Computed values

crystal & space group & system & functional & remark & result \\
\hline
(010)-oriented InBNP surface & Cm & 4.5 Å slab & r²SCAN & - & mean NN distance 1.730 Å; geometric slab thickness excluding atomic radii 3.901 Å; smallest interatomic separation 1.321 Å \\
Ir$_{2}$Rh intermetallic & P4/mmm & (110) surface plane, 7.6 Å slab & r²SCAN & - & mean NN distance 2.625 Å; geometric slab thickness excluding atomic radii 5.646 Å; smallest interatomic separation 2.602 Å \\
Ti$_{5}$CuAl$_{4}$ intermetallic & P4/mmm & (101) surface plane, 5.5 Å slab & GGA-PBEsol & - & mean NN distance 2.679 Å; geometric slab thickness excluding atomic radii 5.341 Å; smallest interatomic separation 2.582 Å \\
AuZn$_{2}$Ga intermetallic & P4/mmm & (110) surface plane, 4.9 Å slab & r²SCAN & - & mean NN distance 2.574 Å; geometric slab thickness excluding atomic radii 2.733 Å; smallest interatomic separation 2.555 Å \\
hafnium tantalum silicide (HfTa$_{4}$Si$_{3}$) & I4/mcm & (101) surface plane, 4.5 Å slab & r²SCAN & - & mean NN distance 2.604 Å; geometric slab thickness excluding atomic radii 2.811 Å; smallest interatomic separation 2.543 Å \\
barium thorium silver selenide (Ba$_{2}$ThAg$_{2}$Se$_{5}$) & C2/m & (100) surface plane, 19.0 Å slab & HSE & - & mean NN distance 2.779 Å; geometric slab thickness excluding atomic radii 17.11 Å; smallest interatomic separation 2.593 Å \\
(11$\bar{2}$0)-oriented ordered Cd$_{0.8}$Hg$_{0.2}$Se surface & R3m & 6.5 Å slab & r²SCAN & - & mean NN distance 2.610 Å; geometric slab thickness excluding atomic radii 4.773 Å; smallest interatomic separation 2.586 Å \\
titanium vanadium carbide (TiVC) & R3m & (11$\bar{2}$0) surface plane, 4.5 Å slab & r²SCAN & - & mean NN distance 2.002 Å; geometric slab thickness excluding atomic radii 2.924 Å; smallest interatomic separation 1.958 Å \\
vanadium ruthenium silicide (VRu$_{3}$Si$_{2}$) & P4/mmm & (110) surface plane, 6.2 Å slab & GGA-PBEsol & - & mean NN distance 2.484 Å; geometric slab thickness excluding atomic radii 4.263 Å; smallest interatomic separation 2.439 Å \\
Au$_{4}$InGa$_{2}$ intermetallic & - & film with its surfaces parallel to the (10$\bar{1}$1) planes, ca. 11 Å thick, in the ordered crystal's own setting, outermost Ga sites occupied by Sn & GGA-PBEsol & - & mean NN distance 2.627 Å; distance between the outermost atomic planes 10.09 Å; minimum distance d$_{min}$ from a substitution site to any atom in the rest of the slab 2.703 Å \\
TiCo intermetallic & Pnma & (010) surface plane, 6.1 Å slab & r²SCAN & - & mean NN distance 2.366 Å; geometric slab thickness excluding atomic radii 3.980 Å; smallest interatomic separation 2.345 Å \\
(110)-oriented XA-type Mn$_{2}$CoGa surface & - & 8.0 Å slab & GGA-PBEsol & doubtful & mean NN distance 2.394 Å; geometric slab thickness excluding atomic radii 6.718 Å; smallest interatomic separation 2.344 Å \\